With r2SCAN, we obtain for an O atom (bonded to 2 In and 2 Zn; 2.83 Å from the defect) at interstitial H (charge +1; as a hydroxyl; nearest metals In at 2.6 Å, In at 2.7 Å, In at 2.8 Å, Zn at 3.0 Å and In at 3.1 Å) in amorphous In-Zn oxide (In:Zn = 1:1) (remark: such values missed their lab check; a learned potential made the glass) a ¹⁷O quadrupole coupling C_Q (eQV_zz/h) of -2.07 MHz and an asymmetry η_Q of the quadrupole coupling tensor of 0.59.

Calculations on Ge migration by the vacancy mechanism in Ti2CN (I41/amd) (an ordered alloy, on Ti's site, paired with a vacancy of Ti) with RPBE on r2SCAN geometries (remark: the same calculation in r2SCAN missed its lab check; diffusion in real samples may be far faster) yield a diffusion activation energy at the equilibrium vacancy concentration, bulk Ti reference of 8.57 eV.